Simulation summary

Mo(110), with half a layer of O in threefold hollows (2×1), surface Mo atom (bonded to H, O and 10 Mo; 1.1 Å below the adsorbate-free surface's top heavy atom) beside intact adsorbed SiH3(NMe2), coverage 0.89 per nm² by RPBE ΔSCF on r2SCAN+rVV10 geometries (remark: its lab check passed, but had no case like this; at best metastable, as a reacted form is lower) -> Mo 3d5/2 core-level binding energy relative to E_F (calibrated against one experimental peak) 227.99 eV, Mo 3d5/2 binding energy shift relative to the substrate peak 0.10 eV